Calculations on gaseous Mo(CO)5(NMe3) (name: pentacarbonyl(trimethylamine)molybdenum) with B2GP-PLYP-D3(BJ)//ωB97X-D3(BJ) (remark: not checked against measurements) yield a vertical IP of 7.79 eV, an adiabatic ionisation potential (AIP) of 7.58 eV, an EA_v of 0.13 eV, an EA_ad (anion is a loosely bound fragment complex) of 0.61 eV and a negative-ion vertical detachment energy (ion made up of loosely held fragments) of 2.06 eV.